B2GP-PLYP-D3(BJ)//ωB97X-D3(BJ) gives the gas-phase dissociation Mo(NtBu)Cl → Mo(NtBu) + Cl (remark: not checked against measurements; a ground state's spin is unsure; spin-contaminated) a ΔE_diss(0 K) of 5.05 eV.